DFT results

Y6AuTe2 (space group P-62m) by r2SCAN+rVV10 -> average net Bader charge per Y atom 1.08 e, average net Bader charge per Au atom -2.70 e, average net Bader charge per Te atom -1.89 e